{"compound": "amorphous indium gallium oxide with an atomic In:Ga ratio of 2:1", "system": "O atom (bonded to 2 In and 1 Ga; 2.89 Å from the defect) at an O vacancy (charge +2; the missing O was bonded to 3 In and 1 Ga; nearest metals Ga at 1.8 Å, In at 2.1 Å, In at 2.1 Å, In at 2.6 Å and Ga at 3.8 Å)", "method": "r²SCAN", "remark": "not checked against measurements; a learned potential made the glass; includes a lasting rearrangement of the glass; without the cell's charged background, about 0.2 eV higher per unit of positive charge; with the core hole its sign may differ", "initial-state O 1s core-level binding energy shift relative to the O average in the defect-free film [eV]": -0.86, "initial-state O 1s core-level binding energy shift relative to the same atom in the defect-free structure [eV]": -0.31}
{"compound": "amorphous phase of In-Ga-Zn-O with 4:1:1 cation stoichiometry", "system": "O atom (bonded to 2 In and 1 Ga; 3.57 Å from the defect) at an O vacancy holding one H (charge -1; as H on metal; the missing O was bonded to 2 In, 1 Ga and 1 Zn; nearest metals In at 1.7 Å, Ga at 1.8 Å, Zn at 2.3 Å, In at 2.5 Å and Zn at 3.8 Å)", "method": "r²SCAN", "remark": "not checked against measurements; a learned potential made the glass; metals trap two of the electrons, and in HSE06 such forms are almost never as stable as charge +1; without the cell's charged background, about 0.2 eV higher per unit of positive charge; with the core hole its sign may differ", "initial-state O 1s core-level binding energy shift relative to the O average in the defect-free film [eV]": -0.26, "initial-state O 1s core-level binding energy shift relative to the same atom in the defect-free structure [eV]": 0.01}
{"compound": "amorphous gallium zinc oxide with an atomic Ga:Zn ratio of 5:1", "system": "O atom (neighbours Ga at 1.84 Å (which has 4 O), Ga at 2.01 Å (4 O), Zn at 2.05 Å (5 O), Ga at 2.23 Å (5 O); 2.58 Å from the defect) at an O vacancy (charge +2; the missing O was bonded to 3 Ga; nearest metals Ga at 2.1 Å, Ga at 2.6 Å, Ga at 2.7 Å, Ga at 2.9 Å and Ga at 3.8 Å)", "method": "r²SCAN", "remark": "not checked against measurements; a learned potential made the glass; includes a lasting rearrangement of the glass; without the cell's charged background, about 0.2 eV higher per unit of positive charge; with the core hole its sign may differ", "initial-state O 1s core-level binding energy shift relative to the O average in the defect-free film [eV]": 0.36, "initial-state O 1s core-level binding energy shift relative to the same atom in the defect-free structure [eV]": 0.89}
{"compound": "amorphous Ga-Zn oxide (Ga:Zn = 2:1)", "system": "O atom (bonded to 2 Ga and 2 Zn; to 1 Ga and 2 Zn without the defect; 2.75 Å from the defect) at interstitial H (charge -1; as H on metal; nearest metals Ga at 1.6 Å, Zn at 2.5 Å, Zn at 3.0 Å, Zn at 3.1 Å and Zn at 3.2 Å)", "method": "r²SCAN", "remark": "not checked against measurements; a learned potential made the glass; usually not the lowest form at this charge; without the cell's charged background, about 0.2 eV higher per unit of positive charge; with the core hole its sign may differ", "initial-state O 1s core-level binding energy shift relative to the O average in the defect-free film [eV]": -0.86, "initial-state O 1s core-level binding energy shift relative to the same atom in the defect-free structure [eV]": -0.32}
{"compound": "amorphous In-Ga-Zn oxide (In:Ga:Zn = 2:3:1)", "system": "O atom (bonded to 1 In and 2 Ga; 3.36 Å from the defect) at interstitial H (charge +1; as a hydroxyl; nearest metals Zn at 2.3 Å, Ga at 2.6 Å, In at 2.6 Å, In at 2.7 Å and Ga at 2.9 Å)", "method": "r²SCAN", "remark": "not checked against measurements; a learned potential made the glass; without the cell's charged background, about 0.2 eV higher per unit of positive charge; with the core hole its sign may differ", "initial-state O 1s core-level binding energy shift relative to the O average in the defect-free film [eV]": 0.06, "initial-state O 1s core-level binding energy shift relative to the same atom in the defect-free structure [eV]": 0.00}
{"compound": "amorphous gallium zinc oxide with an atomic Ga:Zn ratio of 1:1", "system": "O atom (bonded to 2 Ga and 2 Zn; 3.61 Å from the defect) at interstitial H (charge +1; as a hydroxyl; nearest metals Ga at 2.4 Å, Zn at 2.6 Å, Zn at 2.6 Å, Ga at 2.6 Å and Zn at 2.7 Å)", "method": "r²SCAN", "remark": "not checked against measurements; a learned potential made the glass; without the cell's charged background, about 0.2 eV higher per unit of positive charge; with the core hole its sign may differ", "initial-state O 1s core-level binding energy shift relative to the O average in the defect-free film [eV]": 0.40, "initial-state O 1s core-level binding energy shift relative to the same atom in the defect-free structure [eV]": 0.08}
{"compound": "amorphous In-Ga oxide (In:Ga = 1:2)", "system": "O atom (bonded to 3 Ga; 3.75 Å from the defect) at interstitial H (charge -1; as H on metal; nearest metals Ga at 1.8 Å, In at 2.0 Å, In at 2.7 Å, Ga at 3.2 Å and In at 3.4 Å)", "method": "r²SCAN", "remark": "not checked against measurements; a learned potential made the glass; usually not the lowest form at this charge; without the cell's charged background, about 0.2 eV higher per unit of positive charge; with the core hole its sign may differ", "initial-state O 1s core-level binding energy shift relative to the O average in the defect-free film [eV]": 0.44, "initial-state O 1s core-level binding energy shift relative to the same atom in the defect-free structure [eV]": -0.38}
{"compound": "amorphous gallium zinc oxide with an atomic Ga:Zn ratio of 1:2", "system": "O atom (bonded to 1 Ga and 2 Zn; to 1 Ga and 3 Zn without the defect; 3.66 Å from the defect) at interstitial H (charge -1; as H on metal; nearest metals Zn at 1.7 Å, Zn at 1.7 Å, Zn at 2.6 Å, Ga at 2.7 Å and Zn at 2.7 Å)", "method": "r²SCAN", "remark": "not checked against measurements; a learned potential made the glass; usually not the lowest form at this charge; without the cell's charged background, about 0.2 eV higher per unit of positive charge; with the core hole its sign may differ", "initial-state O 1s core-level binding energy shift relative to the O average in the defect-free film [eV]": -0.23, "initial-state O 1s core-level binding energy shift relative to the same atom in the defect-free structure [eV]": -0.13}
{"compound": "amorphous phase of In-Ga-Zn-O with 3:2:1 cation stoichiometry", "system": "O atom (bonded to 2 In and 1 Ga; 3.75 Å from the defect) at an O vacancy (charge +2; the missing O was bonded to 3 In; nearest metals In at 2.0 Å, In at 2.3 Å, In at 2.4 Å, Ga at 3.1 Å and Ga at 3.4 Å)", "method": "r²SCAN", "remark": "not checked against measurements; a learned potential made the glass; without the cell's charged background, about 0.2 eV higher per unit of positive charge; with the core hole its sign may differ", "initial-state O 1s core-level binding energy shift relative to the O average in the defect-free film [eV]": -0.34, "initial-state O 1s core-level binding energy shift relative to the same atom in the defect-free structure [eV]": -0.03}
{"compound": "amorphous gallium zinc oxide with an atomic Ga:Zn ratio of 1:5", "system": "O atom (bonded to 1 Ga and 3 Zn; 2.89 Å from the defect) at interstitial H (charge -1; as H on metal; nearest metals Zn at 1.6 Å, Zn at 1.7 Å, Zn at 2.5 Å, Zn at 3.0 Å and Ga at 3.0 Å)", "method": "r²SCAN", "remark": "not checked against measurements; a learned potential made the glass; usually not the lowest form at this charge; includes a lasting rearrangement of the glass; without the cell's charged background, about 0.2 eV higher per unit of positive charge; with the core hole its sign may differ", "initial-state O 1s core-level binding energy shift relative to the O average in the defect-free film [eV]": -0.01, "initial-state O 1s core-level binding energy shift relative to the same atom in the defect-free structure [eV]": -0.13}
{"compound": "amorphous In-Zn oxide (In:Zn = 5:1)", "system": "O atom (bonded to 4 In; 3.14 Å from the defect) at interstitial H (charge +1; as a hydroxyl; nearest metals Zn at 2.4 Å, In at 2.6 Å, Zn at 2.7 Å, In at 2.7 Å and In at 2.8 Å)", "method": "r²SCAN", "remark": "not checked against measurements; a learned potential made the glass; without the cell's charged background, about 0.2 eV higher per unit of positive charge; with the core hole its sign may differ", "initial-state O 1s core-level binding energy shift relative to the O average in the defect-free film [eV]": 0.18, "initial-state O 1s core-level binding energy shift relative to the same atom in the defect-free structure [eV]": 0.12}
{"compound": "amorphous In-Ga-Zn oxide (In:Ga:Zn = 1:2:1)", "system": "O atom (bonded to 2 Ga and 1 Zn; 3.63 Å from the defect) at interstitial H (charge -1; as a hydroxyl; nearest metals Ga at 2.4 Å, Ga at 2.5 Å, In at 3.1 Å, Ga at 3.3 Å and Ga at 3.3 Å)", "method": "r²SCAN", "remark": "not checked against measurements; a learned potential made the glass; metals trap two of the electrons, and in HSE06 such forms are almost never as stable as charge +1; includes a lasting rearrangement of the glass; without the cell's charged background, about 0.2 eV higher per unit of positive charge; with the core hole its sign may differ", "initial-state O 1s core-level binding energy shift relative to the O average in the defect-free film [eV]": 0.56, "initial-state O 1s core-level binding energy shift relative to the same atom in the defect-free structure [eV]": 0.12}
{"compound": "amorphous InGaZnO4 (cooled at 270 K/ps)", "system": "O atom (bonded to 2 Ga and 2 Zn; 2.66 Å from the defect) at an O vacancy with one H 3.5 Å away (charge -1; as H on metal; the missing O was bonded to 1 In and 3 Zn; the metals nearest to the vacant site are In at 1.6 Å, In at 1.8 Å, Zn at 2.0 Å, Zn at 3.6 Å and In at 3.9 Å)", "method": "r²SCAN", "remark": "not checked against measurements; a learned potential made the glass; metals trap two of the electrons, and in HSE06 such forms are almost never as stable as charge +1; includes a lasting rearrangement of the glass; without the cell's charged background, about 0.2 eV higher per unit of positive charge; with the core hole its sign may differ", "initial-state O 1s core-level binding energy shift relative to the O average in the defect-free film [eV]": 0.05, "initial-state O 1s core-level binding energy shift relative to the same atom in the defect-free structure [eV]": 0.19}
{"compound": "amorphous indium zinc oxide with an atomic In:Zn ratio of 2:1", "system": "O atom (bonded to 2 In and 2 Zn; 2.89 Å from the defect) at interstitial H (charge -1; as a hydroxyl; nearest metals Zn at 2.1 Å, Zn at 2.4 Å, In at 2.7 Å, In at 2.8 Å and In at 2.9 Å)", "method": "r²SCAN", "remark": "not checked against measurements; a learned potential made the glass; it may ionize in a larger cell; metals trap two of the electrons, and in HSE06 such forms are almost never as stable as charge +1; without the cell's charged background, about 0.2 eV higher per unit of positive charge; with the core hole its sign may differ", "initial-state O 1s core-level binding energy shift relative to the O average in the defect-free film [eV]": 0.05, "initial-state O 1s core-level binding energy shift relative to the same atom in the defect-free structure [eV]": -0.01}
{"compound": "amorphous indium gallium oxide with an atomic In:Ga ratio of 1:1", "system": "O atom (bonded to 2 In and 1 Ga; 3.86 Å from the defect) at an O vacancy (charge +2; the missing O was bonded to 1 In and 3 Ga; nearest metals Ga at 2.2 Å, Ga at 2.3 Å, Ga at 2.3 Å, In at 2.7 Å and Ga at 3.0 Å)", "method": "r²SCAN", "remark": "not checked against measurements; a learned potential made the glass; without the cell's charged background, about 0.2 eV higher per unit of positive charge; with the core hole its sign may differ", "initial-state O 1s core-level binding energy shift relative to the O average in the defect-free film [eV]": 0.27, "initial-state O 1s core-level binding energy shift relative to the same atom in the defect-free structure [eV]": 0.36}
{"compound": "amorphous phase of In-Ga-Zn-O with 1:4:1 cation stoichiometry", "system": "O atom (bonded to 2 Ga and 1 Zn; 2.42 Å from the defect) at an O vacancy (charge +2; the missing O was bonded to 2 Ga and 1 Zn; nearest metals Ga at 2.1 Å, Ga at 2.4 Å, Ga at 2.8 Å, Ga at 3.0 Å and Zn at 3.2 Å)", "method": "r²SCAN", "remark": "not checked against measurements; a learned potential made the glass; without the cell's charged background, about 0.2 eV higher per unit of positive charge; with the core hole its sign may differ", "initial-state O 1s core-level binding energy shift relative to the O average in the defect-free film [eV]": 0.12, "initial-state O 1s core-level binding energy shift relative to the same atom in the defect-free structure [eV]": 0.04}
{"compound": "amorphous In-Ga-Zn oxide (In:Ga:Zn = 3:1:1)", "system": "O atom (bonded to 3 In and 1 Zn; 3.16 Å from the defect) at interstitial H (charge -1; as H on metal; nearest metals Zn at 1.6 Å, In at 2.3 Å, In at 2.6 Å, Zn at 3.7 Å and Ga at 3.7 Å)", "method": "r²SCAN", "remark": "not checked against measurements; a learned potential made the glass; usually not the lowest form at this charge; includes a lasting rearrangement of the glass; without the cell's charged background, about 0.2 eV higher per unit of positive charge; with the core hole its sign may differ", "initial-state O 1s core-level binding energy shift relative to the O average in the defect-free film [eV]": 0.26, "initial-state O 1s core-level binding energy shift relative to the same atom in the defect-free structure [eV]": 0.04}
{"compound": "amorphous indium zinc oxide with an atomic In:Zn ratio of 1:5", "system": "O atom (bonded to 4 Zn; 2.84 Å from the defect) at an O vacancy (charge +2; the missing O was bonded to 1 In and 3 Zn; nearest metals Zn at 2.4 Å, Zn at 2.5 Å, Zn at 2.7 Å, Zn at 3.1 Å and In at 3.1 Å)", "method": "r²SCAN", "remark": "not checked against measurements; a learned potential made the glass; includes a lasting rearrangement of the glass; without the cell's charged background, about 0.2 eV higher per unit of positive charge; with the core hole its sign may differ", "initial-state O 1s core-level binding energy shift relative to the O average in the defect-free film [eV]": 0.32, "initial-state O 1s core-level binding energy shift relative to the same atom in the defect-free structure [eV]": -0.04}
{"compound": "amorphous phase of In-Ga-Zn-O with 2:1:1 cation stoichiometry", "system": "O atom (bonded to 2 In, 1 Ga and 1 Zn; 3.03 Å from the defect) at an O vacancy holding one H (charge -1; as H on metal; the missing O was bonded to 1 In, 1 Ga and 1 Zn; nearest metals Ga at 1.5 Å, In at 1.8 Å, Zn at 2.1 Å, In at 3.6 Å and In at 3.6 Å)", "method": "r²SCAN", "remark": "not checked against measurements; a learned potential made the glass; it may ionize in a larger cell; metals trap two of the electrons, and in HSE06 such forms are almost never as stable as charge +1; without the cell's charged background, about 0.2 eV higher per unit of positive charge; with the core hole its sign may differ", "initial-state O 1s core-level binding energy shift relative to the O average in the defect-free film [eV]": 0.01, "initial-state O 1s core-level binding energy shift relative to the same atom in the defect-free structure [eV]": -0.19}
{"compound": "amorphous indium zinc oxide with an atomic In:Zn ratio of 1:2", "system": "O atom (bonded to 2 In and 2 Zn; 3.46 Å from the defect) at an O vacancy (charge +2; the missing O was bonded to 2 In and 2 Zn; nearest metals Zn at 1.7 Å, In at 2.2 Å, In at 2.3 Å, Zn at 2.9 Å and Zn at 3.2 Å)", "method": "r²SCAN", "remark": "not checked against measurements; a learned potential made the glass; without the cell's charged background, about 0.2 eV higher per unit of positive charge; with the core hole its sign may differ", "initial-state O 1s core-level binding energy shift relative to the O average in the defect-free film [eV]": 0.45, "initial-state O 1s core-level binding energy shift relative to the same atom in the defect-free structure [eV]": -0.14}